Relaxed structures from a DFT study of these cases:
- N on Si's site with added H near the interface of HfO2 on Si(001)
- N on Si's site near the interface of HfO2 on Si(001)

They can include metastable forms and reference structures, such as a clean host or a free molecule. Learned potentials proposed many of the starting structures, and made any amorphous part.

A periodic cell (H5Hf39NO90Si103, charge -2), relaxed in r2SCAN:
238
Lattice="10.8885 0 0 0 10.8885 0 -0.3885 -0.5417 31.6355" pbc="T T T"
O 1.35 9.339 0.151
O 1.203 4.136 0.269
Si 7.654 8.376 0.374
Si 0.177 10.467 0.39
Si 5.386 10.716 0.431
Si 2.418 3.06 0.53
Si -0.007 5.178 0.647
Si 7.467 3.171 0.729
Si 5.846 4.963 0.715
Si 2.416 8.212 0.679
Si 1.252 1.3 1.67
Si 9.345 9.464 1.686
Si 6.563 1.33 1.843
Si 9.321 4.015 1.925
Si 3.993 4.088 1.913
Si 6.714 6.784 1.888
Si 3.951 9.495 1.872
Si 1.162 6.736 1.957
Si 8.035 -0.031 3.107
Si 10.745 2.589 3.143
Si 2.569 0.003 3.171
Si 5.3 8.113 3.223
Si 10.648 8.138 3.192
Si 5.235 2.645 3.276
Si 2.607 5.427 3.26
Si 8.066 5.459 3.293
Si 9.373 1.288 4.54
Si 1.216 4.002 4.525
Si 1.174 9.508 4.515
Si 6.686 9.505 4.523
Si 3.895 1.303 4.625
Si 6.642 4.046 4.57
Si 3.93 6.787 4.616
Si 9.404 6.792 4.649
Si 5.309 -0.056 5.92
Si 10.714 -0.056 5.921
Si 8.021 2.673 5.905
Si 5.284 5.395 5.949
Si 10.784 5.387 5.922
Si 2.534 8.148 5.913
Si 8.009 8.159 5.939
Si 2.545 2.68 5.954
Si 1.176 1.311 7.282
Si 6.661 1.312 7.295
Si 3.917 4.04 7.323
Si 9.393 4.039 7.256
Si 1.222 6.76 7.314
Si 6.655 6.778 7.272
Si 3.923 9.479 7.266
Si 9.373 9.486 7.323
Si 2.55 -0.055 8.61
Si 10.725 2.683 8.639
Si 8.055 5.434 8.595
Si 5.269 8.104 8.625
Si 8.009 -0.048 8.687
Si 5.295 2.669 8.663
Si 2.568 5.404 8.702
Si 10.731 8.114 8.679
Si 6.707 4.089 9.94
Si 3.881 1.286 9.985
Si 9.393 1.332 10.021
Si 1.172 4.028 10.04
Si 3.95 6.771 10.046
Si 6.617 9.438 10.006
Si 1.226 9.482 10.021
Si 9.377 6.747 10.05
Si 5.228 -0.094 11.331
Si 8.055 2.758 11.324
Si 5.362 5.401 11.348
Si -0.112 -0.013 11.377
Si 2.549 2.656 11.37
Si 10.73 5.387 11.44
Si 2.585 8.135 11.403
Si 7.957 8.074 11.388
Si 6.446 1.534 12.474
Si 4.148 3.851 12.61
Si 9.305 9.543 12.617
Si 1.239 1.315 12.829
Si 9.358 4.054 12.848
Si 1.315 6.692 12.755
Si 6.66 6.686 12.842
Si 3.897 9.492 12.827
N 5.245 2.601 13.15
Si 7.865 0.165 13.804
Si 10.692 8.123 13.939
H 4.962 2.267 14.096
Si 2.831 5.257 14.098
Si 5.242 8.061 14.148
Si -0.099 2.713 14.196
Si 2.579 -0.016 14.28
Si 7.953 5.296 14.314
Si 6.671 9.613 15.16
Si 9.199 1.353 15.311
Si 9.478 6.741 15.379
Si 1.11 9.408 15.386
Si 1.399 4.058 15.534
Si 6.518 4.008 15.668
Si 3.976 6.668 15.653
Si 3.886 1.196 15.788
Si 8.141 8.343 16.399
Si 10.326 -0.275 16.52
Si 2.009 7.61 16.599
Si 0.366 5.857 16.672
Si 5.542 -0.03 16.8
Si 7.63 2.318 16.818
Si 2.993 2.954 16.966
Si 5.244 5.196 17.168
O 9.19 9.495 17.194
O 7.023 7.67 17.336
O 6.658 1.06 17.396
O 4.1 4.027 17.726
O 10.603 0.446 17.994
H 8.399 2.72 18.024
H 2.194 8.027 18.012
O 5.104 9.82 18.045
O 0.002 5.424 18.199
O 2.382 2.49 18.447
O 5.743 5.83 18.628
Hf 5.995 8.013 19.015
Hf 9.222 10.256 19.274
Hf 0.99 1.413 19.434
O 7.727 9.001 19.427
O 1.679 10.321 19.538
O 3.907 7.919 19.605
Hf 3.688 10.018 19.682
O 10.564 2.853 19.788
O 8.077 0.905 19.91
O 4.299 1.097 19.942
Hf 10.109 4.881 19.925
O 8.583 6.192 19.856
O 5.948 3.049 20.043
Hf 3.896 3.217 20.092
O 10.128 8.779 20.274
Hf 6.818 5.009 20.438
O 2.465 4.608 20.496
O 8.489 3.807 20.623
O 5.474 9.788 20.666
O 10.483 0.401 20.776
Hf 6.223 0.975 20.757
O 6.526 7.194 20.805
O 2.046 1.983 21.081
O 4.805 5.107 21.057
Hf 3.331 6.645 21.125
Hf 8.402 7.887 21.175
Hf 9.206 2.046 21.353
O 0.319 5.284 21.531
Hf 0.853 9.604 21.455
O 1.5 7.663 21.577
O 2.934 10.106 21.632
O 7.633 9.894 21.906
O 7.313 1.99 22.178
O 4.003 2.929 22.204
Hf 1.662 3.819 22.266
O 4.394 7.696 22.348
O 9.121 6.355 22.43
O 6.885 4.954 22.499
O -0.233 2.84 22.566
O 5.253 0.541 22.652
Hf 3.212 0.921 22.698
Hf 5.707 9.119 22.719
O 10.149 8.733 22.82
O 3.02 5.46 22.936
Hf 0.145 6.773 22.981
Hf 4.992 4.539 23.19
O 1.027 -0.268 23.286
O 7.411 7.979 23.292
O 9.197 0.795 23.418
O 2.035 2.262 23.684
Hf 8.616 9.771 23.716
Hf 7.814 6.024 24.01
Hf 0.201 1.491 24.075
Hf 6.786 1.509 24.072
O 0.852 5.057 24.057
O 1.623 7.746 24.344
O 5.954 3.254 24.394
O 6.658 10.38 24.432
O 3.3 -0.227 24.473
O 5.703 6.001 24.515
O 9.928 6.672 24.843
O 4.962 8.6 24.753
Hf 2.608 6.012 24.934
O 3.641 4.253 25.084
O 8.537 4.427 25.213
Hf 1.659 9.607 25.228
O 0.237 2.872 25.536
O 5.135 1.352 25.603
O 8.845 9.624 25.714
O 0.728 0.419 25.801
O 7.982 1.526 25.776
Hf 10.507 4.818 25.756
O 7.641 7.031 25.867
Hf 4.789 10.29 25.866
Hf 5.663 7.267 26.087
Hf 4.381 3.012 26.383
O 1.403 5.664 26.542
O 3.65 6.84 26.492
Hf 9.4 7.781 26.564
O 0.339 8.729 26.724
Hf 7.794 3.298 26.843
O 3.057 9.501 26.768
O 5.935 4.198 26.892
O 6.23 9.216 27.051
Hf 8 -0.119 27.307
Hf 0.476 1.837 27.35
O 2.506 2.703 27.336
O 9.769 3.39 27.359
O 9.895 6.004 27.514
O 4.496 0.337 27.938
O 9.818 0.504 27.863
O 7.103 1.72 28.035
Hf 2.318 6.666 28.105
O 6.098 6.745 28.116
O 8.892 8.904 28.22
O 1.436 0.228 28.549
O 7.823 4.344 28.742
O 3.668 5.299 28.684
Hf -0.07 9.727 28.668
O 4.728 2.965 28.767
Hf 3.122 9.934 28.77
Hf 5.852 4.9 28.874
Hf 10.086 4.632 29.015
O 1.645 8.462 28.983
O 0.529 2.98 29.09
Hf 2.506 3.622 29.148
O 6.94 -0.429 29.192
O 1.195 5.369 29.185
Hf 6.376 8.493 29.17
Hf 5.629 1.178 29.277
O 4.398 8.483 29.267
O 7.5 7.358 30.482
O 10.223 10.228 30.511
O 4.459 0.001 30.67
O 2.781 2.422 30.728
O 5.373 4.864 30.797
H 7.293 2.291 30.887
O 9.776 5.11 30.918
H 2.678 6.994 31.157
O 6.111 9.021 31.583

A periodic cell (H5Hf39NO90Si103, charge +2), relaxed in r2SCAN:
238
Lattice="10.8885 0 0 0 10.8885 0 -0.3885 -0.5417 31.6355" pbc="T T T"
O 1.285 9.287 0.177
O 1.155 4.091 0.301
Si 7.618 8.354 0.395
Si 0.14 10.444 0.392
Si 5.338 10.682 0.417
Si 2.39 3.04 0.534
Si 10.846 5.153 0.648
Si 7.413 3.141 0.749
Si 5.804 4.938 0.727
Si 2.364 8.169 0.687
Si 1.213 1.276 1.673
Si 9.3 9.451 1.699
Si 6.494 1.3 1.853
Si 9.27 3.996 1.924
Si 3.947 4.07 1.937
Si 6.663 6.761 1.903
Si 3.897 9.466 1.868
Si 1.111 6.704 1.98
Si 10.694 2.562 3.136
Si 7.97 10.828 3.115
Si 2.513 -0.03 3.173
Si 5.241 8.085 3.227
Si 10.591 8.112 3.204
Si 5.17 2.61 3.297
Si 2.552 5.394 3.281
Si 8.012 5.43 3.302
Si 9.301 1.28 4.53
Si 1.136 3.98 4.529
Si 1.107 9.493 4.52
Si 6.609 9.484 4.53
Si 3.807 1.276 4.64
Si 6.572 4.031 4.573
Si 3.861 6.776 4.622
Si 9.327 6.778 4.66
Si 5.227 -0.091 5.936
Si 10.637 -0.07 5.923
Si 7.949 2.651 5.911
Si 10.705 5.359 5.935
Si 2.463 8.127 5.923
Si 2.451 2.652 5.975
Si 5.212 5.375 5.957
Si 7.924 8.134 5.96
Si 1.052 1.311 7.306
Si 6.559 1.31 7.28
Si 3.821 4.031 7.307
Si 9.292 4.032 7.266
Si 1.132 6.752 7.305
Si 6.557 6.765 7.294
Si 3.836 9.451 7.288
Si 9.275 9.494 7.316
Si 2.455 -0.07 8.611
Si 7.95 5.406 8.63
Si 7.901 -0.045 8.685
Si 5.199 2.663 8.662
Si 10.589 2.671 8.698
Si 2.479 5.385 8.694
Si 5.173 8.065 8.682
Si 10.634 8.104 8.665
Si 3.773 1.298 9.965
Si 1.073 4.043 10.03
Si 6.572 4.078 9.968
Si 9.274 6.755 10.034
Si 1.108 9.486 9.993
Si 6.517 9.462 10.008
Si 9.185 1.358 10.075
Si 3.85 6.695 10.089
Si 5.109 -0.083 11.339
Si 10.631 -0.017 11.337
Si 2.438 2.647 11.365
Si 10.631 5.397 11.434
Si 2.463 8.107 11.367
Si 7.859 8.083 11.385
Si 7.802 2.749 11.462
Si 5.234 5.293 11.465
Si 9.217 9.541 12.611
Si 6.158 1.51 12.677
Si 1.196 6.72 12.75
Si 1.07 1.329 12.751
Si 3.966 3.735 12.775
Si 9.244 4.078 12.818
Si 6.535 6.728 12.821
Si 3.766 9.474 12.752
N 4.807 2.32 13.568
Si 7.79 0.163 13.798
Si 10.662 8.214 13.968
Si 2.693 5.317 14.1
Si 2.483 0.026 14.151
Si 10.683 2.748 14.177
Si 5.132 8.111 14.162
Si 7.974 5.475 14.263
H 5.69 3.664 15.004
Si 4.042 1.587 15.056
Si 6.566 9.658 15.147
Si 9.128 1.372 15.284
Si 9.423 6.875 15.425
Si 1.098 9.493 15.437
Si 1.237 4.135 15.499
Si 3.879 6.725 15.654
Si 6.722 4.284 15.868
Si 10.266 -0.222 16.533
Si 8.012 8.431 16.489
Si 5.409 0.247 16.562
Si 0.3 5.937 16.732
Si 1.956 7.674 16.656
Si 2.954 3.03 16.762
Si 7.679 2.38 16.856
Si 5.131 5.311 17.236
O 9.113 9.556 17.178
O 6.511 1.264 17.261
O 6.832 7.787 17.352
O 4.024 4.059 17.547
O 4.503 10.357 17.645
O 10.566 0.472 17.983
O 2.366 2.143 17.986
H 8.44 2.753 18.067
H 2.169 8.068 18.066
O -0.012 5.457 18.229
O 5.67 5.828 18.685
Hf 6.044 7.966 19.228
Hf 9.298 10.233 19.312
Hf 1.063 1.44 19.383
O 7.855 8.896 19.432
O 1.685 10.331 19.469
O 3.95 7.955 19.558
Hf 3.703 10.079 19.557
O 10.627 2.865 19.73
O 8.588 6.136 19.846
O 8.129 0.876 19.871
O 4.376 1.125 19.983
O 6.073 3.051 20.028
Hf 10.146 4.863 19.986
Hf 4.058 3.212 20.293
O 10.223 8.743 20.28
O 5.603 9.778 20.326
O 2.584 4.605 20.474
Hf 6.915 4.948 20.548
O 10.556 0.4 20.744
O 8.58 3.767 20.714
Hf 6.291 0.888 20.759
O 6.607 7.139 20.912
O 2.152 2.052 20.986
Hf 3.373 6.643 21.141
O 4.902 5.074 21.154
Hf 8.514 7.882 21.227
Hf 9.269 1.987 21.393
Hf 0.936 9.597 21.433
O 0.421 5.292 21.526
O 2.991 10.106 21.534
O 1.584 7.654 21.582
O 7.656 9.858 21.891
O 7.358 1.908 22.197
O 4.159 2.848 22.282
Hf 1.711 3.822 22.267
O 4.442 7.745 22.307
O 9.202 6.316 22.414
O -0.159 2.831 22.536
O 5.3 0.365 22.597
O 6.986 4.876 22.573
Hf 3.262 0.825 22.715
O 10.207 8.724 22.806
Hf 5.783 9.079 22.823
O 3.089 5.458 22.937
Hf 0.223 6.767 23.005
O 1.141 -0.252 23.233
Hf 5.069 4.53 23.279
O 7.524 7.972 23.326
O 9.313 0.767 23.365
O 2.104 2.25 23.631
Hf 8.689 9.771 23.738
Hf 7.912 6.006 24.045
Hf 0.287 1.483 24.073
Hf 6.825 1.494 24.114
O 0.917 5.04 24.056
O 1.679 7.729 24.344
O 3.372 -0.297 24.457
O 6.036 3.249 24.491
O 5.79 6.009 24.518
O 6.745 10.367 24.453
O 9.991 6.657 24.842
O 5.064 8.577 24.756
Hf 2.666 6.001 24.96
O 3.714 4.247 25.089
O 8.613 4.412 25.225
Hf 1.712 9.573 25.265
O 0.326 2.858 25.533
O 5.151 1.314 25.572
O 8.059 1.513 25.75
O 8.928 9.602 25.713
O 0.785 0.397 25.778
Hf -0.307 4.794 25.771
O 7.715 7.003 25.894
Hf 4.833 10.261 25.902
Hf 5.743 7.237 26.13
Hf 4.451 2.996 26.394
O 3.716 6.842 26.492
O 1.469 5.658 26.556
Hf 9.474 7.755 26.588
O 0.41 8.707 26.741
Hf 7.853 3.285 26.845
O 3.103 9.49 26.78
O 5.991 4.195 26.921
O 6.279 9.178 27.061
Hf 8.07 -0.152 27.316
O 2.576 2.686 27.335
Hf 0.54 1.82 27.354
O 9.833 3.369 27.354
O 9.96 5.977 27.52
O 4.554 0.306 27.936
O 9.877 0.489 27.857
O 7.136 1.679 27.996
Hf 2.397 6.665 28.133
O 6.171 6.716 28.137
O 8.955 8.892 28.221
O 1.486 0.217 28.551
O 3.737 5.278 28.67
Hf -0.017 9.715 28.69
O 4.789 2.935 28.787
O 7.882 4.298 28.752
Hf 3.169 9.929 28.81
Hf 5.917 4.872 28.902
Hf 10.153 4.608 29.02
O 1.691 8.463 29.017
O 0.596 2.966 29.085
Hf 2.573 3.611 29.148
O 6.989 -0.46 29.206
O 1.264 5.357 29.197
O 4.411 8.419 29.236
Hf 6.393 8.468 29.184
Hf 5.692 1.15 29.272
O 7.489 7.329 30.513
O 10.224 10.235 30.514
O 4.434 -0.055 30.636
O 2.793 2.426 30.757
O 5.356 4.839 30.814
H 7.247 2.256 30.909
O 9.781 5.1 30.912
H 2.632 6.941 31.177
O 6.076 8.994 31.6

A periodic cell (H5Hf39NO90Si103, charge -2), relaxed in r2SCAN:
238
Lattice="10.8885 0 0 0 10.8885 0 -0.3885 -0.5417 31.6355" pbc="T T T"
O 1.424 9.372 0.139
O 1.263 4.165 0.268
Si 7.708 8.393 0.384
Si 0.224 10.469 0.393
Si 2.454 3.061 0.546
Si 5.505 10.775 0.507
Si 0.036 5.191 0.647
Si 5.902 4.958 0.72
Si 2.485 8.243 0.678
Si 7.536 3.176 0.755
Si 1.288 1.308 1.686
Si 9.409 9.463 1.708
Si 6.669 1.354 1.927
Si 9.382 4.029 1.948
Si 4.051 4.084 1.924
Si 1.221 6.757 1.947
Si 6.763 6.792 1.889
Si 4.02 9.524 1.879
Si 2.624 0.015 3.182
Si 8.125 -0.029 3.158
Si 10.798 2.602 3.169
Si 5.355 8.127 3.232
Si 10.715 8.143 3.212
Si 5.303 2.663 3.312
Si 2.661 5.441 3.261
Si 8.12 5.476 3.304
Si 1.272 4.019 4.541
Si 1.236 9.519 4.535
Si 6.744 9.508 4.546
Si 3.951 1.315 4.639
Si 9.45 1.299 4.584
Si 6.712 4.065 4.599
Si 3.985 6.802 4.628
Si 9.459 6.8 4.666
Si 5.366 -0.044 5.937
Si 8.091 2.687 5.942
Si -0.056 5.395 5.947
Si 2.595 8.165 5.94
Si 10.792 -0.043 5.956
Si 2.607 2.696 5.965
Si 5.339 5.407 5.961
Si 8.062 8.159 5.963
Si 1.259 1.329 7.311
Si 6.71 1.333 7.314
Si 9.47 4.041 7.312
Si 3.974 4.052 7.339
Si 1.274 6.769 7.331
Si 6.705 6.771 7.293
Si 3.982 9.504 7.298
Si 9.423 9.501 7.332
Si 8.079 5.41 8.632
Si 5.322 8.107 8.635
Si 2.635 -0.006 8.662
Si 8.066 -0.026 8.692
Si -0.052 2.693 8.696
Si 5.339 2.684 8.695
Si 2.625 5.412 8.72
Si 10.779 8.13 8.684
Si 9.448 1.356 10.029
Si 6.731 4.071 10.012
Si 9.419 6.742 10.032
Si 1.275 9.514 10.009
Si 6.651 9.469 9.989
Si 3.967 1.325 10.08
Si 1.319 4.018 10.127
Si 3.993 6.781 10.061
Si 8.005 8.106 11.339
Si 5.323 -0.074 11.376
Si -0.052 0.009 11.378
Si 8.051 2.679 11.36
Si -0.116 5.378 11.412
Si 5.368 5.408 11.4
Si 2.615 8.165 11.388
Si 2.73 2.707 11.577
Si 6.566 1.419 12.632
Si 9.391 9.501 12.585
Si 1.254 6.783 12.71
Si 9.377 4.043 12.783
Si 6.67 6.777 12.79
Si 3.917 9.521 12.81
Si 1.266 1.341 12.865
Si 4.102 4.169 12.961
Si 7.985 0.052 13.75
Si 10.651 8.093 13.918
H 5.352 2.567 14.002
Si 2.635 5.5 14.139
Si 5.231 8.098 14.149
Si -0.119 2.741 14.195
Si 7.972 5.356 14.168
Si 2.554 -0.052 14.275
N 5.036 3.523 14.305
Si 6.654 9.656 15.134
Si 9.171 1.352 15.275
Si 6.324 4.101 15.376
Si 9.429 6.746 15.383
Si 1.033 9.41 15.351
Si 1.346 4.106 15.527
Si 3.876 6.814 15.693
Si 3.256 0.713 16.411
Si 8.086 8.365 16.386
Si 10.281 -0.254 16.512
Si 7.435 2.353 16.554
Si 0.323 5.882 16.693
Si 1.909 7.693 16.668
Si 5.443 -0.038 16.766
Si 2.916 2.967 16.961
Si 5.129 5.253 17.079
O 6.479 1.178 17.248
O 9.15 9.499 17.179
O 7.01 7.619 17.311
O 4.092 4.023 17.585
H 8.064 3.103 17.686
O 10.553 0.436 17.995
O 5.197 9.79 18.038
H 2.041 8.152 18.072
O -0.049 5.434 18.207
O 2.312 2.687 18.497
O 5.757 5.768 18.518
Hf 5.976 7.999 18.983
Hf 9.205 10.229 19.272
Hf 0.999 1.395 19.367
O 7.71 8.963 19.406
O 3.881 7.896 19.554
Hf 3.641 10.018 19.59
O 1.609 10.289 19.563
O 10.538 2.815 19.748
O 8.027 0.885 19.828
O 8.551 6.156 19.846
O 4.251 1.09 19.881
Hf 10.08 4.846 19.921
O 5.902 3.027 20.016
Hf 3.848 3.218 20.106
O 10.093 8.744 20.287
Hf 6.785 4.977 20.396
O 2.427 4.63 20.504
O 8.45 3.767 20.574
O 5.427 9.779 20.618
O 10.446 0.383 20.749
Hf 6.181 0.955 20.706
O 6.485 7.156 20.755
O 4.771 5.091 21.009
O 2.014 1.976 21.051
Hf 3.297 6.64 21.098
Hf 8.354 7.854 21.154
Hf 9.183 2.011 21.304
Hf 0.832 9.589 21.434
O 0.272 5.265 21.53
O 1.473 7.645 21.567
O 2.923 10.096 21.584
O 7.591 9.879 21.875
O 7.291 1.953 22.124
O 3.962 2.921 22.189
Hf 1.623 3.811 22.259
O 4.372 7.683 22.316
O 9.087 6.349 22.422
O 10.61 2.819 22.534
O 6.855 4.958 22.457
O 5.216 0.537 22.611
Hf 3.171 0.901 22.667
Hf 5.655 9.125 22.68
O 10.126 8.727 22.841
O 3.002 5.448 22.925
Hf 0.112 6.762 22.973
Hf 4.973 4.529 23.167
O 1.016 -0.273 23.256
O 7.36 7.967 23.26
O 9.157 0.769 23.4
O 1.992 2.247 23.659
Hf 8.573 9.746 23.693
Hf 6.766 1.503 24.025
O 0.822 5.038 24.04
Hf 7.771 6.013 23.991
Hf 0.16 1.476 24.05
O 5.978 3.256 24.33
O 1.598 7.719 24.331
O 3.274 -0.241 24.442
O 6.597 10.374 24.412
O 5.662 5.989 24.497
O 4.924 8.579 24.731
O 9.893 6.654 24.831
Hf 2.585 5.978 24.917
O 3.618 4.216 25.079
O 8.499 4.417 25.185
Hf 1.621 9.591 25.183
O 0.191 2.852 25.513
O 5.095 1.368 25.569
O 7.945 1.514 25.747
Hf 10.462 4.797 25.738
O 8.792 9.605 25.691
O 0.693 0.403 25.773
Hf 4.785 10.289 25.815
O 7.596 7.013 25.855
Hf 5.619 7.259 26.078
Hf 4.319 2.983 26.412
O 1.364 5.617 26.516
O 3.611 6.803 26.491
Hf 9.363 7.767 26.544
O 0.297 8.722 26.689
O 3.04 9.459 26.707
Hf 7.741 3.292 26.812
O 5.883 4.192 26.871
O 6.188 9.209 27.029
Hf 7.962 -0.115 27.277
Hf 0.428 1.821 27.33
O 2.443 2.686 27.34
O 9.721 3.372 27.335
O 9.862 5.989 27.499
O 9.783 0.48 27.849
O 4.447 0.339 27.915
O 7.08 1.727 28.012
Hf 2.241 6.607 28.08
O 6.025 6.758 28.129
O 8.857 8.883 28.207
O 1.397 0.201 28.518
O 4.68 2.959 28.739
O 7.781 4.352 28.714
O 3.608 5.28 28.708
Hf -0.117 9.705 28.657
Hf 3.068 9.892 28.657
Hf 5.799 4.894 28.858
O 1.614 8.416 28.93
Hf 10.015 4.606 29.005
O 6.929 -0.421 29.146
O 0.464 2.945 29.087
Hf 2.439 3.594 29.163
O 1.131 5.33 29.172
Hf 6.382 8.505 29.176
Hf 5.595 1.171 29.259
O 4.42 8.611 29.354
O 7.518 7.377 30.483
O 10.235 10.201 30.515
O 2.769 2.392 30.721
O 4.636 0.16 30.801
O 5.403 4.834 30.794
H 7.357 2.271 30.921
O 9.78 5.08 30.922
H 2.737 7.018 31.154
O 6.196 9.066 31.624

A periodic cell (H5Hf39NO90Si103, charge -1, net moment 1 μB), relaxed in r2SCAN:
238
Lattice="10.8885 0 0 0 10.8885 0 -0.3885 -0.5417 31.6355" pbc="T T T"
O 1.385 9.363 0.148
O 1.233 4.157 0.274
Si 7.68 8.392 0.377
Si 0.199 10.476 0.389
Si 5.428 10.741 0.449
Si 2.439 3.071 0.539
Si 0.013 5.191 0.644
Si 7.498 3.181 0.735
Si 5.874 4.97 0.713
Si 2.445 8.23 0.678
Si 1.27 1.313 1.674
Si 9.375 9.474 1.696
Si 6.602 1.347 1.867
Si 9.349 4.029 1.931
Si 4.023 4.099 1.921
Si 6.738 6.797 1.885
Si 3.98 9.512 1.872
Si 1.185 6.753 1.952
Si 8.072 -0.017 3.122
Si 10.771 2.605 3.149
Si 2.595 0.017 3.171
Si 5.327 8.129 3.223
Si 10.679 8.152 3.201
Si 5.272 2.663 3.291
Si 2.632 5.446 3.26
Si 8.094 5.477 3.293
Si 1.241 4.02 4.528
Si 1.205 9.524 4.522
Si 6.712 9.517 4.528
Si 3.923 1.317 4.624
Si 9.408 1.305 4.553
Si 6.683 4.067 4.582
Si 3.957 6.808 4.619
Si 9.43 6.804 4.654
Si 5.337 -0.04 5.923
Si 10.752 -0.036 5.931
Si 8.065 2.694 5.923
Si 5.313 5.414 5.948
Si 10.807 5.401 5.932
Si 2.566 8.171 5.927
Si 8.033 8.17 5.944
Si 2.577 2.698 5.95
Si 1.221 1.333 7.29
Si 6.686 1.338 7.291
Si 9.443 4.049 7.294
Si 3.947 4.057 7.318
Si 1.249 6.774 7.316
Si 6.678 6.79 7.28
Si 3.954 9.506 7.285
Si 9.395 9.506 7.315
Si 2.596 -0.01 8.638
Si 8.061 5.431 8.608
Si 5.293 8.12 8.636
Si 8.036 -0.018 8.672
Si -0.08 2.703 8.68
Si 5.317 2.69 8.667
Si 2.603 5.416 8.699
Si 10.754 8.136 8.665
Si 3.928 1.337 10.036
Si 9.426 1.35 10.009
Si 6.703 4.094 9.972
Si 9.398 6.755 10.018
Si 1.247 9.513 9.998
Si 6.635 9.486 9.99
Si 1.293 4.03 10.104
Si 3.966 6.779 10.051
Si 8.071 2.755 11.317
Si 7.987 8.116 11.335
Si 5.25 -0.066 11.358
Si -0.081 0.011 11.366
Si -0.126 5.397 11.394
Si 5.361 5.416 11.385
Si 2.589 8.158 11.374
Si 2.701 2.703 11.534
Si 6.663 1.364 12.509
Si 9.376 9.5 12.584
Si 1.248 6.772 12.712
Si 1.247 1.341 12.836
Si 9.39 4.064 12.782
Si 6.659 6.78 12.781
Si 3.891 9.504 12.801
Si 4.119 4.12 12.904
Si 7.991 0.049 13.799
Si 10.641 8.084 13.927
Si 2.651 5.459 14.111
Si 5.222 8.093 14.138
Si 2.53 -0.059 14.237
Si -0.116 2.741 14.184
N 5.157 3.411 14.162
Si 7.965 5.357 14.153
H 4.747 2.547 14.525
Si 6.645 9.637 15.144
Si 9.202 1.354 15.297
Si 6.356 4.037 15.337
Si 9.423 6.731 15.396
Si 1.043 9.397 15.353
Si 1.346 4.096 15.52
Si 3.891 6.779 15.666
Si 3.341 0.778 16.278
Si 8.095 8.36 16.394
Si 10.304 -0.269 16.53
Si 7.464 2.331 16.579
Si 0.328 5.869 16.698
Si 1.93 7.668 16.653
Si 5.459 -0.05 16.778
Si 2.905 2.961 16.961
Si 5.151 5.223 17.057
O 9.16 9.494 17.176
O 6.51 1.153 17.263
O 7 7.62 17.298
O 4.087 4.017 17.551
H 8.055 3.119 17.702
O 10.576 0.423 18.004
O 5.179 9.789 18.039
H 2.086 8.125 18.054
O -0.03 5.414 18.209
O 2.336 2.638 18.489
O 5.772 5.743 18.493
Hf 5.984 7.984 18.989
Hf 9.213 10.227 19.287
Hf 1.004 1.397 19.41
O 7.719 8.957 19.396
O 3.901 7.883 19.558
Hf 3.666 10.003 19.64
O 1.644 10.294 19.556
O 8.047 0.888 19.842
O 10.548 2.815 19.759
O 8.57 6.147 19.84
O 4.279 1.074 19.884
Hf 10.098 4.845 19.941
O 5.925 3.015 20.022
Hf 3.873 3.2 20.139
O 10.105 8.744 20.294
Hf 6.806 4.962 20.407
O 2.447 4.612 20.509
O 8.474 3.766 20.603
O 5.454 9.761 20.634
Hf 6.204 0.941 20.728
O 6.503 7.132 20.742
O 10.465 0.38 20.76
O 4.792 5.078 21.014
O 2.038 1.968 21.068
Hf 3.32 6.631 21.114
Hf 8.366 7.849 21.157
Hf 9.197 2.006 21.336
O 0.3 5.268 21.539
Hf 0.849 9.586 21.451
O 1.498 7.645 21.57
O 2.943 10.082 21.604
O 7.621 9.879 21.871
O 7.302 1.948 22.145
O 3.99 2.908 22.205
Hf 1.644 3.814 22.279
O 4.402 7.677 22.321
O 9.113 6.352 22.418
O -0.253 2.821 22.544
O 6.877 4.95 22.466
O 5.229 0.519 22.624
Hf 3.182 0.888 22.701
Hf 5.679 9.125 22.707
O 10.162 8.734 22.848
O 3.026 5.448 22.93
Hf 0.138 6.767 22.982
Hf 4.995 4.529 23.182
O 7.386 7.964 23.249
O 1.051 -0.255 23.256
O 9.189 0.769 23.394
O 2.016 2.254 23.676
Hf 8.6 9.75 23.698
O 0.849 5.042 24.048
Hf 7.804 6.011 23.996
Hf 0.184 1.478 24.067
Hf 6.778 1.497 24.05
O 1.623 7.729 24.338
O 5.98 3.252 24.357
O 6.638 10.366 24.412
O 3.293 -0.244 24.466
O 5.696 5.99 24.5
O 4.947 8.586 24.742
O 9.92 6.657 24.833
Hf 2.608 5.991 24.93
O 3.643 4.23 25.081
O 8.528 4.42 25.195
Hf 1.649 9.588 25.224
O 0.223 2.857 25.525
O 5.119 1.353 25.576
Hf 10.495 4.804 25.749
O 8.834 9.613 25.695
O 0.714 0.402 25.783
O 7.974 1.515 25.752
O 7.63 7.03 25.842
Hf 4.791 10.284 25.852
Hf 5.653 7.259 26.079
Hf 4.357 2.991 26.399
O 1.393 5.642 26.529
O 3.643 6.821 26.489
Hf 9.391 7.772 26.552
O 0.331 8.715 26.713
Hf 7.777 3.291 26.824
O 3.055 9.481 26.752
O 5.918 4.189 26.878
O 6.222 9.209 27.034
Hf 7.994 -0.122 27.289
Hf 0.462 1.826 27.342
O 2.484 2.692 27.337
O 9.754 3.379 27.345
O 9.883 5.992 27.502
O 4.483 0.335 27.921
O 9.81 0.49 27.855
O 7.096 1.716 28.012
Hf 2.292 6.642 28.094
O 6.085 6.745 28.112
O 8.882 8.892 28.209
O 1.426 0.214 28.535
O 7.81 4.34 28.726
O 3.648 5.29 28.691
Hf -0.081 9.715 28.666
Hf 3.112 9.916 28.739
O 4.714 2.959 28.752
Hf 5.836 4.894 28.862
Hf 10.059 4.619 29.008
O 1.642 8.445 28.967
O 0.506 2.965 29.088
O 6.942 -0.428 29.169
Hf 2.482 3.612 29.153
O 1.172 5.354 29.175
Hf 6.393 8.493 29.165
Hf 5.622 1.171 29.262
O 4.42 8.522 29.294
O 7.518 7.372 30.484
O 10.229 10.22 30.511
O 4.514 0.048 30.702
O 2.785 2.421 30.73
O 5.39 4.858 30.792
H 7.324 2.291 30.897
O 9.78 5.101 30.916
H 2.703 7.006 31.157
O 6.148 9.046 31.6
